Formula	Space group	Functional	Calculated band gap [eV]
C16H19NO2	#4	HSE06	4.92
Na2SnGeO5	#129	HSE06	3.74
LaHfSbO6	P312	HSE06	5.20
BaCr(BO3)2	#2	r2SCAN+U	0.14
Cs2RbMnCl6	#139	HSE06	1.64
C10H8F3NO3S	#4	r2SCAN+rVV10	4.39
ZrTiSi2	Pmc21	HSE06	0.00
Rb2NaYbBr6	#225	HSE06	2.64
SrAlCr2O8	#8	HSE06	0.36
Au2SnF8	P-1	HSE06	3.11
KAgThCl6	#163	HSE06	5.29
LaSc(AsO4)2	#164	HSE06	5.66
Ti3TaIr2	P4/mmm	r2SCAN	0.00
C16H14ClNO	#4	HSE06	5.01
Na3LiRuO5	#2	r2SCAN	0.27
SrP3	#12	GW (G0W0 from r2SCAN)	1.15